{"formula": "GaTeSe2", "sg": "#6", "xc": "r2SCAN+rVV10", "n-type DOS effective mass [m_0]": 0.43, "effective density of states in the conduction band at 300 K [cm^-3]": 7.2e+18, "energy separation to the next conduction band [eV]": 0.31, "mh [m_0]": 1.1, "m*_DOS,h [m_0]": 2.9, "Nv at 300 K [cm^-3]": 1.2e+20}
{"formula": "DyAgGe", "sg": "#189", "xc": "r2SCAN", "elastic modulus c11 [GPa]": 160, "elastic modulus c12 [GPa]": 51.8, "elastic modulus c13 [GPa]": 62.7, "elastic modulus c33 [GPa]": 163, "elastic modulus c44 [GPa]": 66.3}